First-principles data

Compound & System & Theory & Remark & Enthalpy at 298 K relative to the separated reactants [kJ/mol] \\
\hline
gas-phase Nb(CH$_3$)$_3$Cl$_2$ + NH$_2$ abstraction product complex before separation into Nb(CH$_2$)(CH$_3$)$_2$Cl$_2$ and NH$_3$ & doublet & PBE0-D3(BJ)//ωB97X-D3(BJ) & not checked against measurements & -80.6 \\
pre-reactive complex for the protonolysis reaction BCl$_2$OH + H$_2$O → BCl(OH)$_2$ + HCl in the gas phase & singlet & PBE0-D3(BJ)//ωB97X-D3(BJ) & not checked against measurements & -33.0 \\
product-side complex on the gas-phase ligand-exchange pathway from WBr5 + AlI3 to WBr4I + AlBrI2 & spin doublet & r2SCAN-D4//ωB97X-D3(BJ) & not checked against measurements; strong spin-orbit coupling is left out & -92.1 \\
product-side complex on the gas-phase silylation pathway from IrCl3 + SiHCl3 to Ir(SiCl3)Cl2 + HCl & spin multiplicity 3 & ωB97M-V//ωB97X-D3(BJ) & not checked against measurements; strong spin-orbit coupling is left out & -116.3 \\
product adduct Sn(N(CH$_3$)$_2$)3Cl···HN(CH$_3$)$_2$ of the gas-phase protolysis of Sn(N(CH$_3$)$_2$)4 by HCl & singlet & PW6B95-D3(BJ)//ωB97X-D3(BJ) & not checked against measurements & -131.2 \\
pre-reactive complex for the protonolysis reaction Nb(NH$_2$)$_3$Cl$_2$ + NH$_3$ → Nb(NH$_2$)$_4$Cl + HCl in the gas phase & singlet & PBE0-D3(BJ)//ωB97X-D3(BJ) & not checked against measurements & -80.2 \\
product complex of the gas-phase protolysis MoHCp(CO)3 + HI → MoHI(CO)3 + CpH & singlet & ωB97M-V//ωB97X-D3(BJ) & not checked against measurements & 24.8 \\
the reactant complex of the gas-phase ligand exchange WH2F4 + BH3 → WH3F3 + BH2F & singlet & PW6B95-D3(BJ)//ωB97X-D3(BJ) & not checked against measurements & -111.1 \\
pre-reactive complex for the protonolysis reaction In(NH$_2$)$_2$Cl + NH$_3$ → In(NH$_2$)$_3$ + HCl in the gas phase & singlet & PBE0-D3(BJ)//ωB97X-D3(BJ) & not checked against measurements & -86.3 \\
pre-reactive complex for gas-phase ligand exchange between TaH$_3$Cl$_2$ and BH$_3$ to form TaH$_4$Cl and BH$_2$Cl & singlet & PBE0-D3(BJ)//ωB97X-D3(BJ) & not checked against measurements & -215.0 \\
exit-channel complex of the gas-phase Co(CH$_2$CHCH$_2$)(CO)$_3$ + SiH(CH$_3$)$_3$ → CoH(CO)$_3$ + Si(CH$_2$CHCH$_2$)(CH$_3$)$_3$ ligand exchange & singlet & ωB97M-V//ωB97X-D3(BJ) & not checked against measurements & -33.0 \\
exit-channel complex of the gas-phase InF$_3$ + SiH$_2$Cl$_2$ → In(SiHCl$_2$)F$_2$ + HF silylation & singlet & PW6B95-D3(BJ)//ωB97X-D3(BJ) & not checked against measurements & -65.3 \\
reactant complex for gas-phase abstraction from MoOCl$_3$ by SiCl$_3$ to give MoOCl$_2$ and SiCl$_4$ & triplet & PBE0-D3(BJ)//ωB97X-D3(BJ) & not checked against measurements & -55.0 \\
ReCl$_5$···(CH$_3$)$_3$CNH$_2$ reactant complex on the gas-phase protonolysis pathway to Re((CH$_3$)$_3$CNH)Cl$_4$ + HCl & triplet & PW6B95-D3(BJ)//ωB97X-D3(BJ) (ωB97X-V for some structures) & not checked against measurements; strong spin-orbit coupling is left out & -124.7 \\
the product complex of the gas-phase protolysis Ni(CH2CHCH2)2 + PH3 → Ni(CH2CHCH2)(PH2) + CH3CHCH2 & singlet & PBE0-D3(BJ)//ωB97X-D3(BJ) & not checked against measurements & -56.6 \\
reactant complex of the gas-phase oxidative addition Rh(C2H4)2(acac) + PH3 → RhH(C2H4)2(acac)(PH2) & singlet; acac: acetylacetonate & PBE0-D3(BJ)//ωB97X-D3(BJ) & not checked against measurements & -49.9 \\